Crystal, Space group, Case, Theory, Remark, Result
Ni-Ga compound Ni2Ga3, "P-3m1, No. 164", (0001) plane strained biaxially by +2%, PBEsol, doubtful, elastic strain energy 9.273 meV/atom
SnGe, F-43m, +0.8% biaxial strain in the (001) plane, GFN1-xTB (tight binding), -, elastic strain energy 0.806 meV/atom; average in-plane stress (σxx + σyy)/2 (tensile > 0) 0.543 GPa
carborundum (SiC), "P3m1, No. 156", (0001) plane strained biaxially by +0.75%, r2SCAN+D4, -, elastic strain energy 2.008 meV/atom; average in-plane stress (σxx + σyy)/2 (tensile > 0) 4.288 GPa
argutite (germanium(IV) oxide), -, (001) plane strained biaxially by +1.5%, MACE-MPA-0 (machine-learned potential), -, elastic strain energy 4.096 meV/atom; average in-plane stress (σxx + σyy)/2 (tensile > 0) 4.297 GPa
zinc-blende InP, F-43m, -2% biaxial strain in the (110) plane, MACE-MPA-0 (machine-learned potential), -, elastic strain energy 8.217 meV/atom; average in-plane stress (σxx + σyy)/2 (tensile > 0) -2.479 GPa
AlB2-type zirconium boride, -, (10-10) plane strained biaxially by -1%, MACE-MPA-0 (machine-learned potential), -, elastic strain energy 3.870 meV/atom; average in-plane stress (σxx + σyy)/2 (tensile > 0) -5.984 GPa
zinc blende aluminum monophosphide, -, (001) plane strained biaxially by -1%, PET-MAD-S 1.6 (machine-learned potential), -, elastic strain energy 1.630 meV/atom; average in-plane stress (σxx + σyy)/2 (tensile > 0) -1.297 GPa
Li3Sb, Fm-3m, -0.75% uniaxial strain along [111], MACE-MPA-0 (machine-learned potential), -, elastic strain energy 0.307 meV/atom; uniaxial normal stress (compression negative) -0.750 GPa